First-principles data

compound & case & functional & result \\
\hline
second transition state in the aqueous oxidation of the Ge-Si bond of GeH(SiH3)(OH)-SiH3 (a cluster model of SiGe) by H2O2 with NH3 & 3 further explicit waters, etchant at 1 mol/L, its parts already together, multistep oxidation; at this point: Ge-O forms, Ge-Si breaks, O-O breaks and 2 H transfers & B3LYP-D4/C-PCM & length of the Ge–Si bond to the leaving group 2.789 Å; absolute value of the imaginary frequency 405 1/cm; interatomic distance r(Ge-O) for the developing bond 2.663 Å; bond angle between the attacking and departing groups 37 deg \\
TS3 for Ge–Si bond cleavage in Ge(SiH₃)(OH)₂-SiH₃ (SiGe cluster model) by aqueous OH⁻ & 4 further explicit waters, etchant at 1 mol/L, associative path; at this point: H transfer & B3LYP-D4/C-PCM & length of the Ge–Si bond to the leaving group 4.111 Å; absolute value of the imaginary frequency 1116 1/cm \\
TS1 of GeH(SiH₃)(OH)-SiH₃ + H2O (Ge–Si scission, NH₃-assisted, aqueous, SiGe cluster model) & 3 further explicit waters, etchant at 1 mol/L, associative path; at this point: Ge-O forms and H transfer & B3LYP-D4/C-PCM & length of the Ge–Si bond to the leaving group 2.390 Å; absolute value of the imaginary frequency 653 1/cm; interatomic distance r(Ge-O) for the developing bond 2.484 Å; bond angle between the attacking and departing groups 81 deg \\
third transition state in the aqueous oxidation of the Ge-Si bond of Ge(OH)3-SiH3 (a cluster model of SiGe) by H2O2 with F⁻ & 3 further explicit waters, etchant at 1 mol/L, its parts already together, multistep oxidation; at this point: Si-O forms and H transfer & B3LYP-D4/C-PCM & length of the Ge–Si bond to the leaving group 5.192 Å; absolute value of the imaginary frequency 559 1/cm \\
intermediate in NH₃-assisted hydrolysis of the Ge-Si bond of Ge(SiH₃)₃-SiH₃, a SiGe cluster model, in aqueous solution & 3 further explicit waters, etchant at 1 mol/L, direct path with no adduct; at this point: with the bond broken and a new group on the center & B3LYP-D4/C-PCM & length of the Ge–Si bond to the leaving group 4.174 Å; Ge-O bond length (entering group) 1.853 Å; angle between the newly formed bond and the leaving-group bond 48 deg \\
transition state in the aqueous cleavage of the Ge-Si bond of Ge(OH)-Si at a corner of a ten-atom cage cut from silicon and capped with H, as on a (111) face, with Si elsewhere (a cluster model of SiGe) by water & 3 further explicit waters, in pure water, direct path with no adduct; at this point: Ge-O forms, Ge-Si breaks and H transfer & B3LYP-D4/C-PCM & length of the Ge–Si bond to the leaving group 3.896 Å; absolute value of the imaginary frequency 529 1/cm; interatomic distance r(Ge-O) for the developing bond 1.889 Å; bond angle between the attacking and departing groups 56 deg \\
first transition state in the aqueous cleavage of the Ge-Si bond of Ge(OH)2-Si on an edge of a ten-atom cage cut from silicon and capped with H, as on a (100) face, with Si elsewhere (a cluster model of SiGe) by HF & 3 further explicit waters, etchant at 1 mol/L, associative path; at this point: Ge-F forms & B3LYP-D4/C-PCM & length of the Ge–Si bond to the leaving group 2.399 Å; absolute value of the imaginary frequency 87 1/cm; interatomic distance r(Ge-F) for the developing bond 2.516 Å; bond angle between the attacking and departing groups 80 deg \\
aqueous Ge(OH)-Si at a corner of a ten-atom cage cut from silicon and capped with H, as on a (111) face, with Si elsewhere & reactant state, dash marks the bond to be attacked & B3LYP-D4/C-PCM & length of the Ge–Si bond to the leaving group 2.397 Å \\
gas-phase formation of GeH₃SiCl₃ and SiHCl₃ from GeH₄ and Si₂Cl₆ by silylation & - & ωB97X-D3(BJ) & new Ge–Si bond length in the first product 2.35 Å; first-product Mayer bond order for the newly created Ge–Si bond 0.97; partial atomic charge (Hirshfeld) on Ge in product 1 0.19 e; r(Si–H) for the bond formed in the second product 1.47 Å; Mayer bond index for the Si-H bond formed in the second product 0.94; Hirshfeld partial charge q(Si) in the second product 0.35 e \\